formula; space group; case; method; remark; surface energy σ [J/m2]; measured
Mg₂ZnPd(110); Fm-3m, cubic; 4.6 Å film; MACE-MPA-0 (machine-learned potential); -; 0.80; -
Ta₂CS(11-20); R-3m, rhombohedral; 4.9 Å film; r²SCAN; -; 2.00; -
Ni₃Sn₄(001); C2/m, monoclinic; 14.9 Å film; LDA; -; 1.16; -
bcc Fe; Im-3m; (111) surface, 7.2 Å film; EAM (force field); -; 1.86; Fe (α (bcc), Im-3m): mean surface energy = 2.2 J/m²
ZrTiN2; P4/mmm; (110) surface, 6.6 Å film; vdW-DF; doubtful: it includes the strain energy of another functional's geometry; 1.24; -
GaAlSb₂(100); P-4m2, tetragonal; 10.9 Å film; GGA-PBEsol; -; 0.61; -
Cu₂NI(100); I-4m2, tetragonal; 5.3 Å film; LDA; -; 0.56; -
titanium dioxide(001); Pnma, orthorhombic; 9.0 Å film; rSCAN; doubtful: it includes the strain energy of another functional's geometry; 0.83; TiO2 (rutile, P42/mnm): mean surface energy = 2.2 J/m² (calorimetry)
tin disulfide(001); Fd-3m, cubic; 10.6 Å film; GGA-PBE; -; 0.30; -
Au₃In₂Sb(010); C2/m, monoclinic; 5.2 Å film; MACE-MPA-0 (machine-learned potential); -; 0.25; -
YSc2In3N6; C2/m; (100) surface, 7.0 Å film; GGA-PBEsol; -; 1.19; -
niobium arsenide(100); I4₁md, tetragonal; 3.4 Å film; GGA-PBEsol; doubtful: the cells may differ in a second way, such as a distortion that only some of them made, so their differences needn't come from the stated change; 2.02; -